Crystal; System; Theory; Remark; Bader charge q of the titanium atom [e]; Q_Bader(ligands, total) [e]; Outward displacement Δz of the titanium atom [Å]; Length of the shortest bond between Ti and a surface atom [Å]; no. of Ti-surface bonds left
adsorbate-free rutile-type TiO2(110); "top Ti atom (originally bonded to 5 O) carrying 1 dmae (the surface has 1 H on its O atoms; dmae = 2-dimethylaminoethoxide), cell area 1.15 nm²"; r2SCAN+rVV10; sensitive to the slab's thickness; 2.36; -0.40; 0.42; 1.96; 5